First-principles data

formula, space group, case, theory, net μ_spin per cell [μ_B], maximum site-projected spin moment [μ_B]
ordered GeS₀.₅Se₁.₅, Cm, "substitutional arsenic impurity at the selenium site (site 3 of 3), As doping level: 8.33%", r2SCAN+D3(BJ), 1, 0.435